DFT results

monoclinic Rb₂BaCdBr₆ [P2₁/c, no. 14] by r2SCAN+rVV10 -> occupation n_4p per Rb atom 6.0, barycentre of the filled part of the Rb 4p band referenced to the valence band edge Ev -8.79 eV, occupation n_5p per Ba atom 6.0, barycentre of the filled part of the Ba 5p band referenced to the valence band edge Ev -10.90 eV, occupation n_4d per Cd atom 10, barycentre of the filled part of the Cd 4d band referenced to the valence band edge Ev -6.66 eV
monoclinic TaP₄ [C2/c, no. 15] by DFT (r2SCAN) -> plasma frequency 3.69 eV, root-mean-square Fermi velocity 5.20 ×10⁵ m/s, interconnect figure of merit ρλ 20.0 ×10⁻¹⁶ Ω m², minimum plasma frequency 3.15 eV, highest plasma frequency ωp in any direction 4.02 eV, ρ × λ (best axis) 17.3 ×10⁻¹⁶ Ω m²
Mg2ZnSn [Fm-3m] by hybrid DFT (HSE06) -> calculated bandgap energy 0.00 eV
tetragonal AgMnOTe [P4/nmm, no. 129] by DFT (r2SCAN) -> total magnetic moment per atom 0.00 μB/atom
tetragonal Mg₃SnSe₄ [I4̄2m, no. 121] by r2SCAN+rVV10 (remark: elastically unstable) -> elastic stiffness constant C11 53.9 GPa, elastic stiffness constant C12 41.2 GPa, elastic stiffness constant C13 41.6 GPa, elastic stiffness constant C33 50.2 GPa, elastic stiffness constant C44 -12.4 GPa, elastic stiffness constant C66 3.2 GPa
La3Zn2Sb3O14 [R-3m] by DFT (r2SCAN) -> ratio of bulk to shear moduli (K/G) 2.04, longitudinal sound velocity vL 6.49 km s⁻¹, transverse wave speed cT 3.54 km s⁻¹, Debye sound velocity vD 3.94 km s⁻¹, Debye temperature θD 498 K, glass limit of κ_lat 1.4 W m-1 K-1
triclinic C₁₄H₁₄N₂NiO₅S₂ [P1̄, no. 2] by r2SCAN+rVV10 -> ratio of bulk to shear moduli (K/G) 2.32, longitudinal sound velocity vL 3.62 km s⁻¹, transverse wave speed cT 1.90 km s⁻¹, Debye sound velocity vD 2.12 km s⁻¹, Debye temperature θD 293 K, glass limit of κ_lat 0.89 W m-1 K-1
monoclinic Co₃CrO₈ [C2/m, no. 12] by r2SCAN+U+rVV10 shifted to the HSE06 gap -> calculated absorption onset relative to the band gap 0.32 eV, energy at which direct absorption first reaches 10 per micrometre 2.92 eV, direct absorption coefficient at 589 nm 0.00 per μm, theoretical maximum power conversion efficiency of a 0.5 μm thick solar cell from direct absorption 15.2 %
PtGe4 [P4/nbm] by DFT (r2SCAN) -> occupation n_5d per Pt atom 8.8, EF-referenced center of mass of the occupied Pt 5d partial DOS -4.53 eV, occupation n_4s per Ge atom 1.6, EF-referenced center of mass of the occupied Ge 4s partial DOS -8.06 eV, occupation n_4p per Ge atom 2.4, EF-referenced center of mass of the occupied Ge 4p partial DOS -4.12 eV
orthorhombic MgNiPt₂ [Cmmm, no. 65] by DFT (r2SCAN) -> reflectivity for light of wavelength 450 nm 58 %, reflectivity for light of wavelength 550 nm 59 %, reflectivity for light of wavelength 633 nm 62 %, reflectivity for light of wavelength 650 nm 63 %
Cr3O5 [C2/c] by r2SCAN+U -> calculated band gap in the semiconducting spin channel 4.17 eV
monoclinic Y₆AgTe₃Se₂ [C2/m, no. 12] by r2SCAN+rVV10 -> ε2 at 3 eV excluding the intraband (Drude) term 4.3, ε2 at 5 eV excluding the intraband (Drude) term 7.9